With r2SCAN, we obtain for Al5Ca3Ba2Si5 in P-6m2 a ρ of 3.05 g cm⁻³, a signed distance to the hull of all other phases (positive above) of -1 meV/atom, a cohesive energy (E_coh) of 3.90 eV per atom and a DOS at the Fermi level of 0.39 per eV per atom.
Calculations on TiZr7Al4Fe4Ca12Si4O48 in P1 with r2SCAN+U yield a ρ of 4.04 g cm⁻³ and a signed distance to the hull of all other phases (positive above) of 2 meV/atom.
Calculations on Sr16CdCo7Te8O48 in P-1 with r2SCAN+U yield a ρ of 6.04 g cm⁻³ and a signed distance to the hull of all other phases (positive above) of 4 meV/atom.
Calculations on MoAl7Ag8O16 in P-3m1 with r2SCANh yield a ρ of 6.44 g cm⁻³ and a signed distance to the hull of all other phases (positive above) of 106 meV/atom.
With r2SCAN, we obtain for MgAg2SiS4 in I-42m a ρ of 3.80 g cm⁻³, a signed distance to the hull of all other phases (positive above) of 29 meV/atom and a cohesive energy (E_coh) of 3.75 eV per atom.
With r2SCAN+U, we obtain for NbCuO3 in C2/m a ρ of 4.94 g cm⁻³ and a signed distance to the hull of all other phases (positive above) of 23 meV/atom.
With r2SCAN, we obtain for Hg3SeS2 in Cc a ρ of 7.59 g cm⁻³, a signed distance to the hull of all other phases (positive above) of 25 meV/atom, a cohesive energy (E_coh) of 1.86 eV per atom and a DOS at the Fermi level of 0.01 per eV per atom.
Calculations on Bi8La10O27 in P1 with r2SCAN yield a ρ of 7.10 g cm⁻³, a signed distance to the hull of all other phases (positive above) of 3 meV/atom and a cohesive energy (E_coh) of 5.65 eV per atom.